DFT (r2SCAN) gives a free-standing 0.27 nm thick (110) film of Ir (space group Fm-3m) (2 atomic layers, 300 K, current along [1-10]) (remark: not checked against measurements) a ballistic conductance per width (Fermi level shifted by -0.2 eV) of 5.85 G₀/nm, a ballistic conductance per width (Fermi level shifted by -0.1 eV) of 6.16 G₀/nm, a ballistic conductance per width (Fermi level shifted by +0.1 eV) of 6.78 G₀/nm and a ballistic conductance per width (Fermi level shifted by +0.2 eV) of 7.06 G₀/nm.